Calculated properties

formula	symmetry	method	ΔE_hull [meV/atom]	energy of cohesion [eV/atom]	mass density [g/cm³]
Ba3NCl3	C2/m	r²SCAN+rVV10	56	4.39	3.96